Computed values

Compound & Symmetry & System & Theory & Remark & Result \\
\hline
monoclinic CuO8P2Sr2 & C2/m & (001)-oriented surface, 6.3-Å-thick slab & PBEsol+DMFT & not the ground state & largest lasting moment of a d shell in the paramagnet 0.856 μB; largest instantaneous moment of a d shell 0.937 μB \\
2H-BaNiO3 & P63/mmc & - & PBEsol+DMFT & - & largest lasting moment of a d shell in the paramagnet 0.000 μB; largest instantaneous moment of a d shell 1.181 μB \\
tetragonal Nb2O6Ta & P42/mnm & (001)-oriented surface, 13.1-Å-thick slab & PBEsol+DMFT & - & largest lasting moment of a d shell in the paramagnet 0.330 μB; largest instantaneous moment of a d shell 1.468 μB; mass enhancement of the quasiparticles 1.344 \\
hexagonal Ni2PtZn3Zr3 & P-62m & (10-10)-oriented surface, 18.0-Å-thick slab & PBEsol+DMFT & - & largest lasting moment of a d shell in the paramagnet 0.051 μB; largest instantaneous moment of a d shell 1.028 μB; mass enhancement of the quasiparticles 1.048 \\
tetragonal Cs3H5Pd & P4/mbm & neutral helium at an interstitial site, supercell of 36 atoms & PBEsol+DMFT & - & largest lasting moment of a d shell in the paramagnet 0.021 μB; largest instantaneous moment of a d shell 0.664 μB \\
triclinic Nb4O12V & P1 & - & PBEsol+DMFT & - & largest lasting moment of a d shell in the paramagnet 0.988 μB; largest instantaneous moment of a d shell 1.563 μB \\
MgRu2Ge2 & I4/mmm & - & PBEsol+DMFT & - & largest lasting moment of a d shell in the paramagnet 0.044 μB; largest instantaneous moment of a d shell 1.419 μB; mass enhancement of the quasiparticles 1.145 \\
MgRh2NiN & P4/mmm & - & PBEsol+DMFT & - & largest lasting moment of a d shell in the paramagnet 0.132 μB; largest instantaneous moment of a d shell 1.197 μB \\
cubic CoGaPtSc & F-43m & (110)-oriented surface, 4.3-Å-thick slab & PBEsol+DMFT & - & largest lasting moment of a d shell in the paramagnet 0.251 μB; largest instantaneous moment of a d shell 1.437 μB; mass enhancement of the quasiparticles 1.306 \\
tetragonal GeLaMn & P4/nmm & neutral germanium vacancy defect, supercell of 24 atoms & PBEsol+DMFT & - & largest lasting moment of a d shell in the paramagnet 2.908 μB; largest instantaneous moment of a d shell 3.228 μB \\
tetragonal GaPd2Y3 & P4/mmm & - & PBEsol+DMFT & - & largest lasting moment of a d shell in the paramagnet 0.000 μB; largest instantaneous moment of a d shell 0.746 μB; mass enhancement of the quasiparticles 1.005 \\
tetragonal Ga4Nb2Ti & I4/mmm & - & PBEsol+DMFT & - & largest lasting moment of a d shell in the paramagnet 0.153 μB; largest instantaneous moment of a d shell 1.734 μB \\